First-principles data

the dissociation of adsorbed CH3C(CH)OH into adsorbed CH2C(CH)OH and H on Rh(111) was studied in optB88-vdW//rev-vdW-DF2 (remark: not checked against measurements), where its reaction energy for separately adsorbed reactants and products equals -0.08 eV.
the reaction AlH(CH3)2* + TiI4* → AlH(CH3)2I* + TiI3* on Al-terminated γ-TiAl(110) was studied in r2SCAN+rVV10//rev-vdW-DF2 (remark: this method puts whole depositions too far uphill; the energy of spin polarization is rev-vdW-DF2's; an adsorbed state has a lower form, perhaps behind a barrier; an adsorbate has partly split; the slab's lower magnetic state isn't used), where its reaction energy for separately adsorbed reactants and products equals -1.56 eV.
The etch step (*N)3SiF + HF(g) → (*N)2SiF2 + *NH (HF breaking the Si-N back bond) on amorphous Si3N4 with F and NH surface densities of 4.3 and 4.3 nm⁻², respectively (cleavage of the 1.80 Å bond of the Si initially coordinated by F at 1.58 Å and N at 1.73, 1.77 and 1.80 Å, cell area 1.16 nm²) was studied in RPBE//r2SCAN+rVV10 (remark: not checked against measurements; its edge-sharing tetrahedra may be unusually reactive; one patch of a glass that a learned potential made; one site of one small amorphous model; the surface is metastable, as it has a lower form), where its energy change on forming the product from the separated reactants equals -1.56 eV.
the dissociation of adsorbed CH3N(CH2)CH2O into adsorbed CH3N(CH2)CHO and H on Cu(111) was studied in rev-vdW-DF2 (remark: not checked against measurements), where its reaction energy for separately adsorbed reactants and products equals -0.18 eV.